Calculated properties

compound; space group; case; theory; 3rd-order/2nd-order force ratio in percent for thermal displacements with classical statistics; percentage of the inverse lifetime of heat-carrying phonons due to four-phonon collisions; coherences' conductivity κC as a percentage of total lattice thermal conductivity
Sr3Lu4O9; R3; at 300 K; r²SCAN; 15; 6; 12
SrB2S4; Cccm; at 600 K; r²SCAN; 22; 12; 6